{"formula": "AgCu4F8", "sg": "No. 12", "case": "Ag_Cu[0] (site 1 of 2), 26-atom supercell", "xc": "HSE06", "total spin moment ms of the cell [μ_B]": 6, "largest atomic spin magnetic moment [μ_B]": 0.808}
{"formula": "ScZnIn", "sg": "No. 189", "xc": "MS1", "DOS near EF (about ±0.2 eV) [states/eV per atom]": 0.650}
{"formula": "Ag3ZnIn8", "sg": "No. 221", "xc": "HSE06", "DOS near EF (about ±0.4 eV) [states/eV per atom]": 0.344}
{"formula": "PtTe", "sg": "No. 166", "case": "Ru_Pt, 1-in-14 replacement", "xc": "r²SCAN+rVV10", "remark": "doubtful", "ΔE_sub [eV]": 1.4}